According to DFT (r2SCAN), Co<sub>3</sub>VNb<sub>2</sub> in No. 194 has a net magnetization of 0.20 μB/atom.
According to DFT (r2SCAN), Ce<sub>2</sub>La<sub>2</sub>H<sub>9</sub> in No. 139 has a net magnetization of 0.19 μB/atom.
According to DFT (r2SCAN), NiCeAs<sub>2</sub> in No. 139 has a net magnetization of 0.00 μB/atom.
According to r2SCAN+U, AuNi<sub>2</sub>AgO<sub>4</sub> in No. 187 has a net magnetization of 0.26 μB/atom.
At the r2SCAN+U level, K3PuNb2O9 in P-3m1 shows a net magnetization of 0.00 μB/atom.
At the DFT (r2SCAN) level, AgCu<sub>2</sub>La<sub>5</sub> in No. 140 shows a net magnetization of 0.26 μB/atom.
According to r2SCAN+U, Sr18Fe6Ru3O34 in C2/m has a net magnetization of 0.00 μB/atom.
At the DFT (r2SCAN) level, IrPdCs<sub>2</sub>O<sub>6</sub> in No. 164 shows a net magnetization of 0.00 μB/atom.
According to r2SCAN+U, FrUCl6 in R-3m has a net magnetization of 0.00 μB/atom.
According to DFT (r2SCAN), CoRhIr4 in Cmc21 has a net magnetization of 0.00 μB/atom.
At the r2SCAN+U level, CrSrNaO<sub>4</sub> in No. 11 shows a net magnetization of 0.14 μB/atom.
At the DFT (r2SCAN) level, Zr3Fe8In in R3m shows a net magnetization of 1.29 μB/atom.